formula	case	method	remark	result
GeO2 on Ge(001) (model 2)	O atom (bonded to 1 H at 0.97 Å and 1 Ge at 1.73 Å with an angle of 110°; 4.0 Å into the amorphous GeO2 from the interface) in a stack	PBEsol ΔSCF on HSE06 geometries	atoms' shifts narrowly missed their lab check; one small model of the interface	O 1s chemical shift from the average binding energy in the bulk-like region of the amorphous GeO₂ -0.12 eV; initial-state O 1s core-level shift with respect to the average line position inside the a-GeO₂ -0.51 eV; O 1s binding-energy shift due to final-state effects (reference: average line inside the amorphous GeO₂ film) 0.39 eV
amorphous mixed oxide of indium, gallium and zinc in the atomic proportions 2:1:1	O atom (of a hydroxyl; neighbours Ga at 1.96 Å (which has 4 O), Ga at 2.20 Å (5 O), In at 2.37 Å (5 O); H at 0.976 Å; 0.98 Å from the defect) at interstitial H (charge -1; as a hydroxyl; nearest metals Ga at 2.5 Å, Ga at 2.6 Å, In at 2.8 Å, Ga at 3.1 Å and Ga at 3.1 Å)	r²SCAN ΔSCF	a learned potential made the glass; it may ionize in a larger cell; metals trap two of the electrons, and in HSE06 such forms are almost never as stable as charge +1; includes a lasting rearrangement of the glass; without the cell's charged background, about 0.2 eV higher per unit of positive charge	XPS chemical shift ΔE_b of the O 1s level relative to its mean in the defect-free film 1.48 eV
amorphous mixed oxide of indium, gallium and zinc in the atomic proportions 1:4:1	O atom (neighbours Ga at 1.87 Å (which has 4 O), Ga at 2.04 Å (6 O), In at 2.08 Å (5 O)), defect-free, quenched sample 2	r²SCAN ΔSCF	not checked against measurements; a learned potential made the glass	XPS chemical shift ΔE_b of the O 1s level relative to its mean in the defect-free film -0.19 eV
a-InGaZnO₄ model prepared by cooling at 270 K/ps	O atom (neighbours Ga at 1.99 Å (which has 5 O), In at 2.06 Å (4 O), In at 2.07 Å (5 O); 3.16 Å from the defect) at an O vacancy (charge 0; the missing O was bonded to 2 In, 1 Ga and 1 Zn; nearest metals Zn at 1.8 Å, In at 1.9 Å, In at 2.7 Å, Ga at 3.3 Å and Ga at 3.5 Å)	LAK ΔSCF on r²SCAN geometries	not checked against measurements; a learned potential made the glass; includes a lasting rearrangement of the glass	XPS chemical shift ΔE_b of the O 1s level relative to its mean in the defect-free film -0.08 eV
amorphous mixed oxide of indium, gallium and zinc in the atomic proportions 1:1:2	O atom (neighbours Ga at 1.88 Å (which has 4 O), Zn at 2.06 Å (4 O), In at 2.15 Å (6 O), In at 2.44 Å (6 O)), defect-free, quenched sample 5	r²SCAN ΔSCF	not checked against measurements; a learned potential made the glass	XPS chemical shift ΔE_b of the O 1s level relative to its mean in the defect-free film 0.11 eV
amorphous SiO₂ film with W(110) top and bottom electrodes and 1.8 × 10¹⁴ cm⁻² of extra oxygen	O atom (bonded to 1 Si at 1.61 Å and 1 W at 1.95 Å with an angle of 135°; 2.2 Å into the amorphous SiO2 from the electrode's outer plane) in a stack	r²SCAN ΔSCF	atoms' shifts narrowly missed their lab check; one small model of the interface; the stack has a lower, rebuilt form; the shift's zero is unsure by a few tenths of an eV	O 1s core-level shift with respect to the mean binding energy in a-SiO₂ 3–5.5 Å from the metal -1.68 eV
amorphous In-Zn oxide (In:Zn = 1:3)	O atom (neighbours Zn at 1.95 Å (which has 4 O), Zn at 2.13 Å (4 O), In at 2.18 Å (5 O), In at 2.30 Å (6 O); 2.21 Å from the defect) at an O vacancy (charge +2; the missing O was bonded to 1 In and 4 Zn; nearest metals Zn at 2.0 Å, Zn at 2.0 Å, In at 2.3 Å, Zn at 2.8 Å and Zn at 2.9 Å)	r²SCAN ΔSCF	not checked against measurements; a learned potential made the glass; without the cell's charged background, about 0.2 eV higher per unit of positive charge	XPS chemical shift ΔE_b of the O 1s level relative to its mean in the defect-free film 0.23 eV
clean (110) surface of NiAl	O atom (in C2H3O; bonded to C, and to Al of the surface; accepting an H bond from O) of reacted acetic acid (split into C2H3O (on Al and Ni) and OH (on Al and Ni)), coverage 1.08 per nm²	PBEsol ΔSCF on r²SCAN+rVV10 geometries	not checked against measurements; other products may be lower	ΔE_B(O 1s) relative to C-bonded O in AcOH gas with the surface's pre-adsorption work function added -1.92 eV
HfO2 on Si(001)	O atom (bonded to 2 Si at 1.68 to 1.69 Å and 1 Hf at 2.81 Å; 0.3 Å into the amorphous HfO2 from the interface) in a stack	HSE06 ΔSCF	atoms' shifts narrowly missed their lab check; one small model of the interface	O 1s chemical shift from the average binding energy in the bulk-like region of the amorphous HfO₂ 1.31 eV
amorphous Al₂O₃ on single-layer WSe₂	O atom (bonded to 2 Al at 1.68 Å with an angle of 119°; 2.0 Å into the amorphous Al2O3 from the interface) in a stack	PBEsol ΔSCF on HSE06+D3(BJ) geometries	atoms' shifts narrowly missed their lab check; one small model of the interface	O 1s chemical shift from the average binding energy in the bulk-like region of the amorphous Al₂O₃ -0.67 eV; initial-state O 1s core-level shift with respect to the average line position inside the a-Al₂O₃ -0.56 eV; O 1s binding-energy shift due to final-state effects (reference: average line inside the amorphous Al₂O₃ film) -0.11 eV
amorphous In-Ga oxide (In:Ga = 1:1)	O atom (neighbours Ga at 1.86 Å (which has 5 O), In at 2.05 Å (5 O), In at 2.24 Å (6 O)), defect-free, quenched sample 3	HSE06 ΔSCF on r²SCAN geometries	not checked against measurements; a learned potential made the glass	XPS chemical shift ΔE_b of the O 1s level relative to its mean in the defect-free film -0.26 eV
Si(001)–SiO₂ interface model 2	O atom (bonded to 2 Si at 1.61 to 1.65 Å with an angle of 149°; 3.4 Å from the defect's centre; 0.6 Å into the amorphous SiO2 from the interface) at a Si dangling bond (backed by three Si, a centre of the Pb family) (charge -1; 0.9 Å into the Si from the interface) in a stack	HSE06 ΔSCF	atoms' shifts narrowly missed their lab check; one small model of the interface	O 1s chemical shift from the average binding energy in the bulk-like region of the amorphous SiO₂ in the absence of the defect -1.70 eV
amorphous Ga-Zn oxide (Ga:Zn = 5:1)	O atom (of a hydroxyl; neighbours Ga at 1.89 Å (which has 5 O), Ga at 1.94 Å (3 O); H at 0.970 Å; 0.97 Å from the defect) at interstitial H (charge -1; as a hydroxyl; nearest metals Ga at 2.4 Å, Ga at 2.4 Å, Zn at 2.9 Å, Ga at 2.9 Å and Ga at 3.3 Å)	HSE06 ΔSCF on r²SCAN geometries	a learned potential made the glass; metals trap two of the electrons, and in HSE06 such forms are almost never as stable as charge +1; without the cell's charged background, about 0.2 eV higher per unit of positive charge	XPS chemical shift ΔE_b of the O 1s level relative to its mean in the defect-free film 1.68 eV
bare monoclinic ZrO2(-111)	O atom (bonded to C, and to Zr of the surface; accepting an H bond from O) of intact adsorbed hexafluoroacetylacetone (enol), coverage 0.75 per nm²	r²SCAN ΔSCF on r²SCAN+rVV10 geometries	not checked against measurements; at best metastable, as a reacted form is lower	core-level O 1s binding-energy shift (relative to O bonded to C in gaseous Hhfac) -2.42 eV; initial-state part of the O 1s shift (relative to O bonded to C in gaseous Hhfac) -1.12 eV; final-state (screening) part of the O 1s shift (relative to O bonded to C in gaseous Hhfac) -1.30 eV
Mo(110), with half a layer of O in threefold hollows (2×1)	O atom (bonded to C, and to 2 Mo of the surface) of intact adsorbed RuCpEt(CO)2, coverage 0.89 per nm²	r²SCAN ΔSCF on r²SCAN+rVV10 geometries	not checked against measurements	core-level O 1s binding-energy shift (relative to O bonded to C in gaseous RuCpEt(CO)2, after adding the adsorbate-free surface's work function) -2.05 eV; initial-state part of the O 1s shift (relative to O bonded to C in gaseous RuCpEt(CO)2, after adding the adsorbate-free surface's work function) 0.91 eV; final-state (screening) part of the O 1s shift (relative to O bonded to C in gaseous RuCpEt(CO)2, after adding the adsorbate-free surface's work function) -2.96 eV
clean (110) surface of RuAl	O atom (bonded to C and Al, and to Al of the surface) of intact adsorbed AlMe2(OiPr), coverage 1.00 per nm²	PBEsol ΔSCF on r²SCAN+rVV10 geometries	not checked against measurements; at best metastable, as a reacted form is lower	core-level O 1s binding-energy shift (relative to O bonded to C and Al in gaseous AlMe2(OiPr), after adding the adsorbate-free surface's work function) -0.46 eV